formula	case	theory	remark	result
uncoated RuAl(110) substrate	ordered monolayer of the alcohol C8H18O (R-OH → RO* + ½ H2, R = octyl), 2-molecule cell, 5.32 molecules/nm²	rev-vdW-DF2	not checked against measurements; r2SCAN+rVV10's magnetism here may be an artefact	per-molecule reaction energy ΔEr (from the uncoated surface and gaseous reactant, ΔEr < 0 favorable) -1.62 eV; area-normalized reaction energy with respect to the uncoated substrate and the vapor (negative values favorable) -8.6 eV/nm²; work function of the unfunctionalized surface 4.95 eV
clean Al(111)	ordered monolayer of the carboxylic acid C12H24O2 (R-COOH → RCOO* + ½ H2, R = undecyl), 1-molecule cell, 3.63 molecules/nm²	r2SCAN+rVV10 on rev-vdW-DF2 geometries	not checked against measurements; a thicker slab binds a little more weakly	per-molecule reaction energy ΔEr (from the uncoated surface and gaseous reactant, ΔEr < 0 favorable) -2.59 eV
clean Ir(111)	ordered monolayer of the thiol C2H6S (R-SH → RS* + ½ H2, R = ethyl), 1-molecule cell, 3.93 molecules/nm²	rev-vdW-DF2	not checked against measurements; a thicker slab probably binds a little more strongly	per-molecule reaction energy ΔEr (from the uncoated surface and gaseous reactant, ΔEr < 0 favorable) -1.83 eV; area-normalized reaction energy with respect to the uncoated substrate and the vapor (negative values favorable) -7.2 eV/nm²
clean Cu(100)	ordered monolayer of the carboxylic acid C13H23F3O2 (R-COOH → RCOO* + ½ H2, R = 12,12,12-trifluorododecyl), 2-molecule cell, 4.51 molecules/nm²	r2SCAN+rVV10 on rev-vdW-DF2 geometries	not checked against measurements	per-molecule reaction energy ΔEr (from the uncoated surface and gaseous reactant, ΔEr < 0 favorable) -2.16 eV; work function of the unfunctionalized surface 4.65 eV
unpassivated (110) face of rutile-structured TiO2	ordered monolayer of the phosphonic acid C10H6F17O3P (R-PO(OH)2 → RPO3H* + H*, R = 1H,1H,2H,2H-perfluorodecyl, H* on a surface anion), 1-molecule cell, 2.61 molecules/nm²	BEEF-vdW on rev-vdW-DF2 geometries	not checked against measurements; sensitive to the slab's thickness	per-molecule reaction energy ΔEr (from the uncoated surface and gaseous reactant, ΔEr < 0 favorable) -2.68 eV
bare Re(0001)	ordered monolayer of the carboxylic acid C19H38O2 (R-COOH → RCOO* + ½ H2, R = octadecyl), 3.81 molecules per nm², 1 per cell	BEEF-vdW on rev-vdW-DF2 geometries	not checked against measurements	per-molecule reaction energy ΔEr (from the uncoated surface and gaseous reactant, ΔEr < 0 favorable) -2.37 eV; work function of the unfunctionalized surface 5.24 eV
bare rutile GeO2(110)	ordered monolayer of the sulfonic acid C12H26O3S (R-SO3H → RSO3* + H*, R = dodecyl, H* on a surface anion), 2.8 molecules per nm², 1 per cell	rev-vdW-DF2	not checked against measurements; sensitive to the slab's thickness	per-molecule reaction energy ΔEr (from the uncoated surface and gaseous reactant, ΔEr < 0 favorable) -3.18 eV; area-normalized reaction energy with respect to the uncoated substrate and the vapor (negative values favorable) -8.9 eV/nm²
bare β-Ga2O3(010)	ordered monolayer of the thiol C4H10S (R-SH → RS* + H*, R = butyl, H* on a surface anion), 4.37 molecules per nm², 3 per cell	r2SCAN+rVV10 on rev-vdW-DF2 geometries	not checked against measurements; the uncoated surface has a lower, rebuilt form	per-molecule reaction energy ΔEr (from the uncoated surface and gaseous reactant, ΔEr < 0 favorable) -2.41 eV